Calculated properties

Compound, System, Theory, Remark, Segregation energy from its most stable site in bulk Cu (negative if bound) [eV]
"C_i at the asymmetric Σ27 GB of fcc Cu, (1 -4 1)/(-11 -4 5), θ = 35.4°", "site ranked 47 of 65 from the most stable by a learned potential, 1.23 solute atoms per nm²", GGA-PBEsol, not checked against measurements, -0.31